Simulation summary

formula  symmetry  case  theory  remark  result
β-PbF2(111)  -  reaction Pb* + 2 F* + HBr(g) → Pb vacancy + PbFBr(g) + HF(g) at a top Pb atom (originally bonded to 7 F), 1.35 nm² cell  RPBE//r²SCAN+rVV10  r2SCAN+rVV10 missed its lab check on which materials etch; may include a rearrangement of the surface; the vacancy's form may be peculiar to r2SCAN+rVV10  overall reaction energy per atom removed 2.39 eV
unmodified gold (111)  -  ordered monolayer of the alkyne C6H10 (R-C≡CH → RCC* + ½ H2, R = butyl), 3.92 molecules per nm², 2 per cell  rev-vdW-DF2  without the herringbone reconstruction  number of gauche bonds in the tails 0 per cell; mean number of bonds to the surface 3 per molecule; mean bond length from the molecule's C to the surface's Au 2.23 Å
N_O substitutional defect near the SiO2/Al0.25Ga0.75N interface, polar-face model  -  5.5 Å into the amorphous SiO2 from interface 2, the N face, (000-1), of Al0.25Ga0.75N against SiO2, at a site bonded to 2 Si  HSE06 hybrid DFT  one site in one model; this method missed its lab check  transition level above valence band of Al0.25Ga0.75N (+1/0) 2.49 eV; transition level below conduction band of Al0.25Ga0.75N (+1/0) 1.23 eV; transition level above valence band of amorphous SiO2 (+1/0) 3.32 eV; transition level below conduction band of amorphous SiO2 (+1/0) 4.15 eV
HNMe2 adsorbed on hydroxylated MgO(111), with 13.1 bridging OH per nm²  -  coverage 1.09 per nm², intact  HSE06-D3//r²SCAN+rVV10  not checked against measurements  adsorption energy (negative if bound) -0.50 eV
bare Pt(111)  -  ordered monolayer of the carboxylic acid C13H23F3O2 (R-COOH → RCOO* + ½ H2, R = 12,12,12-trifluorododecyl), 4.28 molecules per nm², 2 per cell  rev-vdW-DF2  -  number of gauche bonds in the tails 0 per cell; mean number of bonds to the surface 2 per molecule; mean bond length from the molecule's O to the surface's Pt 2.12 Å
the gas-phase dissociative ionization e⁻ + AlCl(NMe2) → AlCl + NMe2⁺ (rearranged) + 2 e⁻  -  -  PBE0-D3(BJ)//ωB97X-D3(BJ)  not checked against measurements  thermochemical threshold energy at 0 K 7.81 eV
amorphous oxide with a metal composition of In:Ga:Zn = 2:3:1  -  O atom (bonded to 2 In and 1 Ga; 3.17 Å from the defect) at an O vacancy (charge 0; the missing O was bonded to 1 In, 2 Ga and 1 Zn; nearest metals In at 1.6 Å, Ga at 1.7 Å, Ga at 2.3 Å, Zn at 2.8 Å and Ga at 3.4 Å)  LAK on r²SCAN geometries  such values missed their lab check; a learned potential made the glass; the sign means little, as η is near 1  quadrupole coupling C_Q of ¹⁷O -1.72 MHz
Al4Sb3As  P-43m  In_Al, an ordered alloy  HSE06 hybrid DFT  -  only stable charge 0.00 e
Si-O bond of Si(OH)3-OC(O)CH3 (model cluster of deposited SiO2) cleaved in water by the OH⁻ ion  -  3 further explicit waters, etchant at 1 mol/L, associative path  r²SCAN-D4/SMD//B3LYP-D4  this method missed its lab check; the change with temperature is unreliable  log10 of the Eyring rate per bond in s⁻¹ (80 °C, 1 mol/L of etchant) 5.3
amorphous SiO2 with 2.1 OSiMe3 and 2.1 OH per nm²  -  etch step (*O)3Si(OSi(CH3)3) + H2O(g) → (*O)3Si(OH) + Si(CH3)3(OH)(g) (H2O replacing OSi(CH3)3), at the Si that starts bonded to O at 1.59, O at 1.61, O at 1.65 and O at 1.65 Å, whose 1.59 Å bond breaks, 1.45 nm² cell  r²SCAN+rVV10  not checked against measurements; one patch of a glass that a learned potential made; one site of one small amorphous model  adsorption energy before reaction (negative if bound) -0.41 eV; reaction energy (from the separated reactants to the separated products) 0.25 eV; reaction energy (from the separated reactants to the adsorbed products, before desorption) -0.27 eV; desorption energy of the gaseous product 0.51 eV
amorphous Ga-Zn oxide (Ga:Zn = 2:1)  -  O atom (bonded to 3 Ga at 1.84 to 1.93 Å), defect-free, quenched sample 6  LAK on r²SCAN geometries  such values missed their lab check; a learned potential made the glass  quadrupole coupling C_Q of ¹⁷O 5.14 MHz
4H-SiC  -  F_i–Ti_Si, 4H polytype, charge -1, on the Si site with 4 C at 1.89 to 1.90 Å, atom: F with 2 Si at 1.88 Å, 1 Ti at 1.92 Å and 6 C at 2.26 to 2.34 Å, part of the defect  PBEsol ΔSCF on r²SCAN geometries  such values missed their lab check, which had only other elements  core-level F 1s binding-energy shift (relative to F on C's site at charge +1) -2.57 eV
fluorine loss from adsorbed SiFI3 (SiFI3* → SiI3* + F*) on the Si/Ti-terminated C54-TiSi2(131) slab with bulk axes a < b < c  -  -  harmonic transition-state theory on r²SCAN+rVV10//rev-vdW-DF2  the same calculation in rev-vdW-DF2 missed its lab check on barriers; an adsorbate has partly split; close to its periodic image, so may depend on the cell's size; the path may rise further; it probably has a faster way to split; only an estimate, as no saddle converged  log10 of the forward rate constant in s⁻¹ (200 °C) 4.6; log10 of the forward rate constant in s⁻¹ (300 °C) 6.0; log10 of the forward rate constant in s⁻¹ (400 °C) 6.9
amorphous oxide of In and Ga in the atomic ratio 1:5  -  O atom (bonded to 1 In and 2 Ga; 3.56 Å from the defect) at interstitial H (charge -1; as a hydroxyl; nearest metals Ga at 2.6 Å, In at 2.7 Å, Ga at 2.8 Å, Ga at 2.9 Å and Ga at 3.2 Å)  r2SCAN meta-GGA  such values missed their lab check; a learned potential made the glass; metals trap two of the electrons, and in HSE06 such forms are almost never as stable as charge +1; includes a lasting rearrangement of the glass  quadrupole coupling C_Q of ¹⁷O -4.04 MHz; field-gradient asymmetry η 0.83
slab model of the orthorhombic Pca21 HfO2 (101) surface (free-standing, 8 cation layers)  -  polar axis c, with 1 × (Cl⁻ added on the positive face and H⁺ added on the negative face) per 36 Å² cell  HSE06 on r²SCAN+rVV10 geometries  not checked against measurements; the bare film is only metastable; sensitive to the arrangement of H  change in ionisation energy from the bare film (from the bulk band edge, mean of both faces) 0.01 eV
reaction AlH(Cp)* → AlH* + (Cp)* on Al-terminated NiAl(100)  -  -  optB88-vdW//rev-vdW-DF2  this method puts whole depositions too far uphill; an adsorbate's ring lies on the surface, and has nearly left its metal  reaction energy (each species adsorbed separately) -0.65 eV
zircon (ZrSiO4)  -  Re_Si  r2SCAN meta-GGA  this charge state isn't settled  distance from the Re atom to its nearest neighbour, O (charge -1) 1.90 Å; displacement of the Re atom from the lattice site (charge -1) 0.00 Å
defect complex of Cu_In and H near the interface of amorphous HfO2 on amorphous In2O3  -  3.2 Å into the amorphous In2O3 from interface 1  HSE06 hybrid DFT  one site in one model; its depth differs with its charge  net spin moment (charge state +1) 0.00 μB
Pb-substituted perovskite BaTiO3 (1 Pb on Ba sites per 8 formula units)  -  stress-free, space group R3m, pseudocubic axes a ≤ b ≤ c, single domain at 0 K and fixed strain  GGA-PBEsol  the same calculation in r2SCAN+rVV10 missed its lab check; seems to include a switch that may be irreversible; the cell is polar, so this may be a frozen ferroelectric's response  permittivity between fields of ±1 MV/cm (along c) 319; polarization induced by 1 MV/cm (along c, in the stiffer sense) 5.32 μC/cm²; energy density stored at 1 MV/cm (along c, in the stiffer sense) 2.52 J/cm³; polarization induced by 1 MV/cm (along c, in the softer sense) 50.97 μC/cm²; energy density stored at 1 MV/cm (along c, in the softer sense) 6.16 J/cm³
zeta-Nb2O5  -  F_i  DD-RSH-CAM  a lower state may be missing; the guest may have taken a host atom's site; this method missed its lab check  transition level above valence band (+1/-1) 2.78 eV; transition level below conduction band (+1/-1) 2.04 eV
amorphous In-Ga-Zn oxide (In:Ga:Zn = 3:2:1)  -  O atom (bonded to 1 Ga and 3 Zn; 2.69 Å from the defect) at an O vacancy (charge 0; the missing O was bonded to 1 In, 1 Ga and 2 Zn; nearest metals In at 1.7 Å, Zn at 1.9 Å, Zn at 2.2 Å, Ga at 2.6 Å and In at 3.6 Å)  HSE06 on r²SCAN geometries  such values missed their lab check; a learned potential made the glass; includes a lasting rearrangement of the glass  quadrupole coupling C_Q of ¹⁷O -2.84 MHz
monoclinic ZrO2  P21/c  In on Zr's site, charge +1, spin 1, about C1 symmetry, nucleus: O with 1 In at 2.08 Å and 2 Zr at 2.08 to 2.12 Å, 2.78 Å from the atom with the most spin  DD-PBE0 on HSE06 geometries  a lower, rearranged state exists  isotropic ¹⁷O hyperfine coupling a -5.76 MHz; axial ¹⁷O hyperfine coupling b (A∥ = a + 2b) 3.18 MHz; quadrupole coupling eQVzz/h of ¹⁷O -2.74 MHz; net spin on the atom (in its Voronoi cell) 0.070 electrons
bare TiN(100)  -  ordered monolayer of the carboxylic acid C12H25NO2 (R-COOH → RCOO* + ½ H2, R = 11-aminoundecyl), 3.2 molecules per nm², 2 per cell  optB88-vdW on rev-vdW-DF2 geometries  not checked against measurements; noisy by about 0.05 eV  work function of the uncoated surface 3.19 eV
gaseous VCl3(OSiMe3)  -  name: trichloro(trimethylsiloxo)vanadium  r²SCAN-D4//ωB97X-D3(BJ)  not checked against measurements  vertical ionization energy 8.07 eV; adiabatic ionization energy 7.75 eV; vertical electron affinity 2.25 eV; adiabatic electron affinity 2.96 eV; anion vertical detachment energy 3.42 eV
SrF2 bulk  Fm-3m  etch reaction SrF2(s) + 2 Hacnac(g) → Sr(acnac)2(g) + 2 HF(g) (acnac = 4-iminopent-2-en-2-olate)  ωB97M-V//r²SCAN+rVV10  only r2SCAN+rVV10 has a lab check's verdict  overall reaction energy per atom removed 4.45 eV
cubic GaAs  -  V_Ga–Si_Ga, charge 0, Cs symmetry, atom: the defect's Si, with 4 As as neighbours  r2SCAN meta-GGA  the ground state's spin is unsure  single-atom (Einstein) wavenumber (stiffest axis, with all other atoms held) 344 cm-1; single-atom (Einstein) wavenumber (middle axis, with all other atoms held) 331 cm-1; single-atom (Einstein) wavenumber (softest axis, with all other atoms held) 323 cm-1
fluorinated anatase TiO2(101), with 10.3 F per nm²  -  reaction Ti* + F* + HCOOH(g) → Ti(HCOO)* + HF(g) at a top Ti atom (originally bonded to 4 O and 2 F), 1.16 nm² cell  ωB97M-V//r²SCAN+rVV10  not checked against measurements  reaction energy of the ligand's uptake 0.41 eV
the reaction Rh(C2H4)2(Cp)* + O* → Rh(cyclo[CCHCHCHCH])(C2H4)2* + OH* on Rh(100)  -  -  rev-vdW-DF2  this method missed its lab check; an adsorbate's ring lies on the surface, and has nearly left its metal  activation barrier from the separately adsorbed reactants 1.07 eV
amorphous In-Ga-Zn oxide (In:Ga:Zn = 4:1:1)  -  Ga atom (neighbours O at 1.83, 1.89 and 1.91 Å; H at 1.60 Å; nearest metal Zn at 2.84 Å; 1.6 Å from the defect) at interstitial H (charge -1; as H on metal; nearest metals Ga at 1.6 Å, Zn at 1.8 Å, In at 2.5 Å, Zn at 2.7 Å and Ga at 3.1 Å)  r²SCAN ΔSCF  not checked against measurements; a learned potential made the glass; usually not the lowest form at this charge; includes a lasting rearrangement of the glass; without the cell's charged background, about 0.2 eV higher per unit of positive charge  core-level Ga 2p binding-energy shift (relative to its element's mean in the defect-free film) -0.03 eV
rearranged bare β-Si3N4(0001) after chlorine adsorption to a coverage of 12.0 nm⁻²  -  removal of one surface atom as SiCl4(g), 1.50 nm² cell  RPBE//r²SCAN+rVV10  not checked against measurements; a rebuilt layer, which a real surface needn't reach; an upper bound  removal energy (at the easiest site found, with any ligands taken from the surface) 1.86 eV
Ru(0001) (clean)  -  band of the C-H stretch of CH3 bonded to C (the lower in wavenumber of 2 such; one mode per cell) at the reacting site after the step AlMe2(OiPr) → AlMe(OiPr)* + Me*, 1.0 nm² cell  GGA-PBEsol  not checked against measurements; the product may have lower forms  infrared intensity (per cell, field normal to the surface) 18 km/mol
amorphous oxide of In and Zn in the atomic ratio 1:2  -  O atom (neighbours Zn at 1.93 Å (which has 3 O), Zn at 2.01 Å (4 O), In at 2.18 Å (6 O), In at 2.20 Å (5 O); 2.59 Å from the defect) at an O vacancy (charge +2; the missing O was bonded to 3 In and 1 Zn; nearest metals In at 2.2 Å, Zn at 2.2 Å, In at 2.5 Å, In at 2.5 Å and Zn at 3.2 Å), 1 eV broadening, energy scale calibrated to ZnO's measured peak  r²SCAN with half a core hole  not checked against measurements; a learned potential made the glass; includes a lasting rearrangement of the glass  peak cross-section of the O K-edge absorption (1st of 2 peaks) 0.98 Mb; peak cross-section of the O K-edge absorption (2nd of 2 peaks) 0.99 Mb